Calculated properties

Fe2Pd (Fd-3m); HSE06 hybrid DFT (remark: doubtful); E_form: -0.14 eV/atom
Al3BN2P2 (P-4m2); PET-OMAD-S+D3(BJ) (machine-learned potential); cell volume per atom: 12.5 Å^3/atom